First-principles data

Calculations on TaSn3S6Se2 [Pm] with rVV10 yield a density of states within about 0.4 eV of the Fermi level of 0.213 states/eV per atom, a shear modulus (Hill average) of 18.27 GPa, a Young's modulus (Hill average) of 46.55 GPa and a Poisson's ratio (Hill average) of 0.274.
With HISS, we obtain for a two-dimensional structure of InSbTe$_{3}$ [Pnma] (2-layer stack) an electron affinity of 4.31 eV.
Calculations on a (11-20) slab of CaY$_{3}$ [P-6m2] (7.2-Å-thick slab) with TM yield a theoretical band gap of 0.00 eV.
With r2SCAN-L, we obtain for a Ga$_\text{V}$ center in wolframite-type indium vanadate (1 out of 4) (remark: doubtful: it includes the strain energy of another functional's geometry) a substitution energy of 6.06 eV.
With PBEsol, we obtain for a Cl$_\text{S}$ center (site 2 of 2) in ordered Cd$_{0.5}$Zn$_{0.5}$S$_{0.75}$Se$_{0.25}$ [Fmm2] (1 out of 12) a substitution energy of 0.93 eV.
Calculations on PtTeSe$_{4}$ [C2/m] with SevenNet-l3i5 (machine-learned potential) (remark: doubtful: it includes the strain energy of another functional's geometry) yield a formation energy of -0.15 eV per atom.
With vdW-DF-C09, we obtain for Sc$_{2}$Ag$_{3}$ [I4/mmm] a density of states within about 0.4 eV of the Fermi level of 0.716 states/eV per atom.
With PBEsol, we obtain for L21 ErAg2In a magnetic moment of 0.65 μB per atom.
Calculations on a Zn$_\text{Ga}$ center (4-fold site) in Sr$_{2}$Pt$_{4}$Ga$_{3}$Bi [C222] (1 out of 9) with PBEsol yield a density of states within about 0.4 eV of the Fermi level of 0.464 states/eV per atom.
As measured, SrB6 (Pm-3m) has a work function of 2.67 eV (thermionic emission). Calculations on a (110) slab of strontium hexaboride (SrB$_{6}$) [Pm-3m] (5.9-Å-thick slab) with r2SCAN (remark: doubtful) yield a work function of 4.87 eV.
Calculations on Ag substituting for Ni (site 3 of 3) in Ca2IrNi4Sb3 [C222] (1 in 12) with MACE-MPA-0 (machine-learned potential) yield a substitution energy of 0.66 eV.
Calculations on ZrPtSi [P-62m] with r2SCAN yield a lattice constant a of 6.589 Å, a lattice constant c of 3.931 Å, a density of 10.60 g/cm³, a mean distance to the nearest neighbour of 2.576 Å and a shortest distance between two atoms of 2.483 Å.
With r2SCAN, we obtain for Ba$_{4}$Sr$_{4}$CuAg$_{3}$Sb$_{4}$ [P-43m] a density of 5.487 g/cm³, a mean distance to the nearest neighbour of 3.510 Å, a lattice constant a of 8.127 Å, a mean distance from Ag to its 8 nearest neighbours of 3.523 Å and a mean distance from Cu to its 8 nearest neighbours of 3.507 Å.
With LDA, we obtain for Rb$_{2}$Se$_{5}$ [C2/m] an electron effective mass of 0.61 electron masses.
With HSE06, we obtain for a S$_\text{O}$ center (site 2 of 3) in Bi$_{3}$GaO$_{6}$ [P2$_{1}$/c] (1 out of 24) a theoretical widest gap near the Fermi level of 2.930 eV and a theoretical gap between filled and empty levels of 2.930 eV.
Calculations on a neutral Va$_\text{V}$ center in a sheet of TiV$_{2}$Se$_{6}$ (27 atoms per supercell, pure elements as reference) with PBEsol yield a formation energy of 3.89 eV.
With r2SCAN, we obtain for a two-dimensional structure of WSTe an electron affinity of 3.82 eV.
With PBEsol, we obtain for a (0001) slab of Sr$_{3}$CoC$_{3}$N$_{3}$ [P6$_{3}$/m] (10.7-Å-thick slab) an electron affinity of 1.99 eV.
Calculations on CdSbP [C2] with r2SCAN+SOC yield an electron effective mass of 0.23 electron masses.
Calculations on Ag2InBS4 [I-4] with PBEsol yield a hole mass (harmonic mean over directions) of 0.708 m_e, a shear modulus (Hill average) of 19.87 GPa, a Young's modulus (Hill average) of 54.99 GPa, an elastic constant C11 of 100.8 GPa and an elastic constant C12 of 68.76 GPa.
Calculations on YPtGa$_{4}$ [Cmcm] with PBEsol yield a lowest optical phonon at the zone centre (negative if imaginary) of 51.62 cm⁻¹.
With PBEsol, we obtain for a neutral v$_\text{Rh}$ center in MgRh$_{2}$Pt [P4/mmm] (calculated in a cell of 32 atoms) a density of states within about 0.4 eV of the Fermi level of 0.910 states/eV per atom.
Calculations on Lu substituting for La in LaCuO3 [R-3c] (1 in 8) with r2SCAN+SOC (remark: doubtful: it includes the strain energy of another functional's geometry) yield a substitution energy of 0.82 eV.
Calculations on a Bi$_\text{As}$ center (site 2 of 2) in Sc$_{5}$As$_{4}$Se [C2/m] (1 out of 12) with r2SCAN yield a lattice constant a of 6.744 Å, a lattice constant b of 19.48 Å, a lattice constant c of 3.896 Å, a mean distance from the doped site to its 6 nearest neighbours of 2.873 Å and a change in volume per atom of 2.042 %.